Formula	Symmetry	Case	Functional	Remark	Work function φ [eV]
(10-10)-oriented Si1 Ti2 surface	No. 189	film 11.8 angstroms in thickness	HSE06	-	3.87
ordered InSe<sub>0.75</sub>S<sub>0.25</sub>	-	Cl atom occupying a S lattice site (Cl<sub>S</sub>) (site 2 of 2) in a sheet, sublattice concentration 1/4	HSE06	doubtful	4.16
C12 Ca1	No. 191	two-dimensional (2D) nanosheet, 1L	rev-vdW-DF2	-	3.77
(1 0 0)-oriented Ca1 In2 Pd4 surface	No. 136	film 11.7 angstroms in thickness	optB88-vdW	-	3.73
(1 1 0)-oriented Mo4 Ta5 V1 surface	No. 123	film 9.0 angstroms in thickness	r2SCAN	-	4.70
(10-10)-oriented Au1 Cu5 surface	No. 189	film 15.6 angstroms in thickness	HSE06	-	4.29
(1 0 0)-oriented Sn1 Zr2 surface	No. 129	film 10.2 angstroms in thickness	r2SCAN	-	3.77
(1 1 0)-oriented Ca1 La4 Zn5 surface	No. 123	film 10.4 angstroms in thickness	vdW-DF2	-	3.32
(1 1 0)-oriented Pd1 V1 surface	No. 62	film 7.9 angstroms in thickness	r2SCAN	doubtful: the cells may be in different spin or electronic states, so their differences needn't come from the stated change	4.23
(10-10)-oriented B6 Sc1 V2 surface	No. 191	film 4.5 angstroms in thickness	MVS	-	5.48
(1 0 0)-oriented ordered Ta<sub>3</sub>W<sub>0.5</sub>Mo<sub>0.5</sub> surface	No. 139	film 6.9 angstroms in thickness	PBEsol	-	4.81
MgSn4Te5	R-3m	(11-20) surface, 6.6 Å film	vdW-DF-cx	-	4.46
(0001)-oriented In2 Mg3 Ni2 surface	No. 166	film 13.9 angstroms in thickness	PBEsol	-	2.78
(1 1 0)-oriented Al1 Cr1 Fe1 Hf1 surface	No. 216	film 6.5 angstroms in thickness	LDA	-	4.24
(1 0 0)-oriented Al4 Mg1 Y1 surface	No. 71	film 4.5 angstroms in thickness	MS-B86bl	-	4.00
(11-20)-oriented Ga1 N1 Ti6 surface	No. 148	film 3.8 angstroms in thickness	r2SCAN	-	3.67